[HSE06] monoclinic HfO2 (P21/c), Ba on Hf's site next to Si on Hf's site (remark: the host may rearrange around Ba_Hf–Si_Hf(0); the host may rearrange around Ba_Hf(0)): pair binding energy (Ba_Hf^× + Si_Hf^× ⇌ (Ba_Hf-Si_Hf)^×, isolated defects minus complex) = 2.06 eV